- cubic indium sesquioxide, Au substitutional on In (Au_In), S6-symmetric In site, neutral: PBEsol (partly with r²SCAN force constants) + T-matrix and Boltzmann transport (remark: the same calculation in r2SCAN missed its lab check) lattice contribution to the thermal conductivity at 300 K with 1 × 10¹⁷ defects per cm³ 12.8 W m⁻¹ K⁻¹, phonon heat conductivity for 1 × 10¹⁸ defects per cubic centimetre at 300 K 12.8 W m⁻¹ K⁻¹, phonon contribution to the thermal conductivity at 300 K with 1 × 10¹⁹ defects per cm³ 12.6 W m⁻¹ K⁻¹, lattice thermal conductivity (LTC) with 1 × 10^20 defects/cm^3 at T = 300 K 11.3 W m⁻¹ K⁻¹, κL at 300 K with 1 × 10²¹ defects/cm³ 7.20 W m⁻¹ K⁻¹
- AlSb (aluminium antimonide), Zr substitutional on Al (Zr_Al), charge +1, no free-carrier scattering, 1e20 defects/cm³: PBEsol (partly with r²SCAN force constants) + T-matrix and Boltzmann transport (remark: the same calculation in r2SCAN missed its lab check on dopants that give free carriers; the defect's scattering is probably a little low) kL (T = 300 K, boundary scattering length 20 nm) 3.44 W m⁻¹ K⁻¹, kL (T = 300 K, boundary scattering length 100 nm) 6.28 W m⁻¹ K⁻¹, kL (T = 300 K, boundary scattering length 1000 nm) 10.3 W m⁻¹ K⁻¹
- 4H-carborundum (P63mc), Cl substitutional on C (Cl_C), 4H polytype, hexagonal (h) C site, charge -1, no free-carrier scattering, 1e20 defects/cm³, averaged over directions: r²SCAN + T-matrix and Boltzmann transport (remark: this method missed its lab check on dopants that give free carriers; the defect's scattering is probably a little low) lattice thermal conductivity at 300 K with defect scattering from force-constant changes only 241 W m⁻¹ K⁻¹
- diamond (carbon), Ni on a lattice site (Ni_C), charge +2, no free-carrier scattering: r²SCAN + T-matrix and Boltzmann transport (remark: this method missed its lab check on dopants that give free carriers; rough, as it's largely extrapolated to long waves) κL at 300 K with 1 × 10²¹ defects/cm³ 178 W m⁻¹ K⁻¹
- MgO (Fm-3m), Zr on Mg's site, charge +1, 1 unpaired electron, no free-carrier scattering, 1e20 defects/cm³: HSE06 (partly with r²SCAN force constants) + T-matrix and Boltzmann transport (remark: the same calculation in r2SCAN missed its lab check on dopants that give free carriers; the defect's scattering is probably a little low; leaves out scattering by the defect's spin or reorientation) lattice thermal conductivity at 300 K with defect scattering from force-constant changes only 45.8 W m⁻¹ K⁻¹
- ZnO (zinc monoxide), Cr substitutional on Zn (Cr_Zn), charge +2, 2 unpaired electrons, no free-carrier scattering, 1e20 defects/cm³: r²SCAN + T-matrix and Boltzmann transport (remark: this method missed its lab check on dopants that give free carriers; the defect's scattering is probably a little low; leaves out scattering by the defect's spin or reorientation) phonon thermal conductivity normal to the c-axis at 300 K 35.6 W m⁻¹ K⁻¹, c-axis lattice thermal conductivity κL at 300 K 38.0 W m⁻¹ K⁻¹
- alpha-aluminium oxide, vanadium substitutional on Al, charge +2, no free-carrier scattering, averaged over directions: HSE06 (partly with r²SCAN force constants) + T-matrix and Boltzmann transport (remark: the same calculation in r2SCAN missed its lab check on dopants that give free carriers; the defect's scattering is probably a little low) lattice contribution to the thermal conductivity at 300 K with 1 × 10¹⁷ defects per cm³ 37.3 W m⁻¹ K⁻¹, phonon heat conductivity for 1 × 10¹⁸ defects per cubic centimetre at 300 K 37.2 W m⁻¹ K⁻¹, phonon contribution to the thermal conductivity at 300 K with 1 × 10¹⁹ defects per cm³ 36.4 W m⁻¹ K⁻¹, lattice thermal conductivity (LTC) with 1 × 10^20 defects/cm^3 at T = 300 K 30.7 W m⁻¹ K⁻¹, κL at 300 K with 1 × 10²¹ defects/cm³ 18.1 W m⁻¹ K⁻¹
- ZnInGaO4 (R3m), Mn on In's site, ordered model, charge +1, 3 unpaired electrons, no free-carrier scattering, 1e20 defects/cm³, averaged over directions: PBEsol (partly with r²SCAN force constants) + T-matrix and Boltzmann transport (remark: the same calculation in r2SCAN missed its lab check on dopants that give free carriers; the defect's scattering is probably a little low; leaves out scattering by the defect's spin or reorientation; the change in the bonds probably reaches beyond the atoms calculated; the real, disordered material conducts heat much less well) kL (T = 300 K, boundary scattering length 20 nm) 4.96 W m⁻¹ K⁻¹, kL (T = 300 K, boundary scattering length 100 nm) 8.57 W m⁻¹ K⁻¹, kL (T = 300 K, boundary scattering length 1000 nm) 14.4 W m⁻¹ K⁻¹
- α-gallia, Mg substitutional on Ga (Mg_Ga), charge +1, no free-carrier scattering, averaged over directions: PBEsol (partly with r²SCAN force constants) + T-matrix and Boltzmann transport (remark: the same calculation in r2SCAN missed its lab check on dopants that give free carriers; the defect's scattering is probably a little low) lattice contribution to the thermal conductivity at 300 K with 1 × 10¹⁷ defects per cm³ 15.2 W m⁻¹ K⁻¹, phonon heat conductivity for 1 × 10¹⁸ defects per cubic centimetre at 300 K 15.2 W m⁻¹ K⁻¹, phonon contribution to the thermal conductivity at 300 K with 1 × 10¹⁹ defects per cm³ 15.0 W m⁻¹ K⁻¹, lattice thermal conductivity (LTC) with 1 × 10^20 defects/cm^3 at T = 300 K 13.1 W m⁻¹ K⁻¹, κL at 300 K with 1 × 10²¹ defects/cm³ 7.59 W m⁻¹ K⁻¹
- monoclinic hafnium dioxide (P21/c), F interstitial defect (F_i), charge -1, no free-carrier scattering, 1e20 defects/cm³, axes a < b < c: PBEsol (partly with r²SCAN force constants) + T-matrix and Boltzmann transport (remark: the same calculation in r2SCAN missed its lab check on dopants that give free carriers; the defect's scattering is probably a little low; the host's anharmonic force constants fit less well than usual) κL along a at 300 K 10.6 W m⁻¹ K⁻¹, phonon thermal conductivity in the b direction at 300 K 12.2 W m⁻¹ K⁻¹, κ_lat normal to the ab plane at 300 K 9.15 W m⁻¹ K⁻¹
- ZnTe (zinc telluride), Ge substitutional on Te (Ge_Te), charge -2, no free-carrier scattering: PBEsol (partly with r²SCAN force constants) + T-matrix and Boltzmann transport (remark: the same calculation in r2SCAN missed its lab check on dopants that give free carriers; the defect's scattering is probably a little low; the change in the bonds probably reaches beyond the atoms calculated) lattice contribution to the thermal conductivity at 300 K with 1 × 10¹⁷ defects per cm³ 21.6 W m⁻¹ K⁻¹, phonon heat conductivity for 1 × 10¹⁸ defects per cubic centimetre at 300 K 21.5 W m⁻¹ K⁻¹, phonon contribution to the thermal conductivity at 300 K with 1 × 10¹⁹ defects per cm³ 20.9 W m⁻¹ K⁻¹, lattice thermal conductivity (LTC) with 1 × 10^20 defects/cm^3 at T = 300 K 16.8 W m⁻¹ K⁻¹, κL at 300 K with 1 × 10²¹ defects/cm³ 7.78 W m⁻¹ K⁻¹
- wurtzite AlN (P63mc), Au on Al's site, neutral, 2 unpaired electrons, 1e20 defects/cm³, averaged over directions: PBEsol (partly with r²SCAN force constants) + T-matrix and Boltzmann transport (remark: the same calculation in r2SCAN missed its lab check; leaves out scattering by the defect's spin or reorientation; rough, as its electronic state depends on the k-points; sensitive to a small gap between the defect's levels) kL (T = 300 K, boundary scattering length 20 nm) 26.1 W m⁻¹ K⁻¹, kL (T = 300 K, boundary scattering length 100 nm) 49.1 W m⁻¹ K⁻¹, kL (T = 300 K, boundary scattering length 1000 nm) 66.3 W m⁻¹ K⁻¹
- BN (F-43m), interstitial Ti, neutral: r²SCAN + T-matrix and Boltzmann transport (remark: this method missed its lab check) lattice contribution to the thermal conductivity at 300 K with 1 × 10¹⁷ defects per cm³ 811 W m⁻¹ K⁻¹, phonon heat conductivity for 1 × 10¹⁸ defects per cubic centimetre at 300 K 779 W m⁻¹ K⁻¹, phonon contribution to the thermal conductivity at 300 K with 1 × 10¹⁹ defects per cm³ 598 W m⁻¹ K⁻¹, lattice thermal conductivity (LTC) with 1 × 10^20 defects/cm^3 at T = 300 K 270 W m⁻¹ K⁻¹, κL at 300 K with 1 × 10²¹ defects/cm³ 91.0 W m⁻¹ K⁻¹
- GaN (gallium mononitride), Re substitutional on Ga (Re_Ga), charge +2, 2 unpaired electrons, no free-carrier scattering, averaged over directions: r²SCAN + T-matrix and Boltzmann transport (remark: this method missed its lab check on dopants that give free carriers; the defect's scattering is probably a little low; leaves out scattering by the defect's spin or reorientation) lattice contribution to the thermal conductivity at 300 K with 1 × 10¹⁷ defects per cm³ 240 W m⁻¹ K⁻¹, phonon heat conductivity for 1 × 10¹⁸ defects per cubic centimetre at 300 K 232 W m⁻¹ K⁻¹, phonon contribution to the thermal conductivity at 300 K with 1 × 10¹⁹ defects per cm³ 186 W m⁻¹ K⁻¹, lattice thermal conductivity (LTC) with 1 × 10^20 defects/cm^3 at T = 300 K 89.7 W m⁻¹ K⁻¹, κL at 300 K with 1 × 10²¹ defects/cm³ 30.5 W m⁻¹ K⁻¹
- zinc-blende GeSi (F-43m), Pt interstitial defect (Pt_i), ordered model, neutral, 1e20 defects/cm³: HSE06 (partly with r²SCAN force constants) + T-matrix and Boltzmann transport (remark: the same calculation in r2SCAN missed its lab check; may not be converged in the phonon mesh; from a small supercell, whose images affect the defect strongly; the real, disordered material conducts heat much less well; rough, as an atom is too loosely held to be harmonic) κ_lat at 300 K with defect-induced IFC changes alone (defect mass set to zero) 64.3 W m⁻¹ K⁻¹
- β-trisilicon tetranitride (P63/m), C interstitial defect (C_i), charge -2, no free-carrier scattering, 1e20 defects/cm³: PBEsol (partly with r²SCAN force constants) + T-matrix and Boltzmann transport (remark: the same calculation in r2SCAN missed its lab check on dopants that give free carriers; the defect's scattering is probably a little low; this method makes the pure crystal's conductivity far too high) phonon thermal conductivity normal to the c-axis at 300 K 57.4 W m⁻¹ K⁻¹, c-axis lattice thermal conductivity κL at 300 K 106 W m⁻¹ K⁻¹
- GaAs (gallium monoarsenide), B interstitial defect (B_i), charge -1, no free-carrier scattering, 1e20 defects/cm³: PBEsol (partly with r²SCAN force constants) + T-matrix and Boltzmann transport (remark: the same calculation in r2SCAN missed its lab check on dopants that give free carriers; the defect's scattering is probably a little low; from a small supercell, whose images affect the defect strongly) kL (T = 300 K, boundary scattering length 20 nm) 3.82 W m⁻¹ K⁻¹, kL (T = 300 K, boundary scattering length 100 nm) 5.97 W m⁻¹ K⁻¹, kL (T = 300 K, boundary scattering length 1000 nm) 8.73 W m⁻¹ K⁻¹
- InAs (indium monoarsenide), Mg interstitial defect (Mg_i), charge +2, no free-carrier scattering: r²SCAN + T-matrix and Boltzmann transport (remark: this method missed its lab check on dopants that give free carriers; the defect's scattering is probably a little low; the host's gap nearly or wholly closes in this functional) lattice contribution to the thermal conductivity at 300 K with 1 × 10¹⁷ defects per cm³ 24.2 W m⁻¹ K⁻¹, phonon heat conductivity for 1 × 10¹⁸ defects per cubic centimetre at 300 K 24.0 W m⁻¹ K⁻¹, phonon contribution to the thermal conductivity at 300 K with 1 × 10¹⁹ defects per cm³ 22.7 W m⁻¹ K⁻¹, lattice thermal conductivity (LTC) with 1 × 10^20 defects/cm^3 at T = 300 K 16.8 W m⁻¹ K⁻¹, κL at 300 K with 1 × 10²¹ defects/cm³ 8.81 W m⁻¹ K⁻¹
- rutile SnO2 (P42/mnm), As on O's site, charge +3, As relaxed off the site, like an interstitial beside a vacancy, no free-carrier scattering, 1e20 defects/cm³, averaged over directions: HSE06 (partly with r²SCAN force constants) + T-matrix and Boltzmann transport (remark: the same calculation in r2SCAN missed its lab check on dopants that give free carriers; the defect's scattering is probably a little low) lattice thermal conductivity at 300 K with defect scattering from force-constant changes only 22.9 W m⁻¹ K⁻¹